Simulation summary

We ran r2SCAN-L on LaCu2Ga2 intermetallic [P4/nmm] and found that its near-Fermi-level density of states (DOS, window half-width ≈ 0.2 eV) is 0.613 states/eV per atom.

When Na2InGaTe4 (sodium indium gallium telluride) [Amm2] is calculated with DFT-r2SCAN, the formation energy is -0.69 eV atom⁻¹.